| crystal | symmetry | case | theory | adsorption energy of CO in the RPA [eV] |
|---|---|---|---|---|
| Ni₂As | P4/nmm | (001) facet, sites: 2 | RPA, on RPBE's structures | -1.18 |